Computed values

HSE06 hybrid DFT run on O vacancy with 2 added H atoms near the monoclinic HfO2(001)/amorphous SiO2 interface, depth in a-SiO2 = 2.0 Å, relative to interface 1 (remark: one site in one model; the passivant doesn't stay bonded at the defect; this method missed its lab check) finished: transition level above valence band of monoclinic HfO2 (+4/+2) = 2.44 eV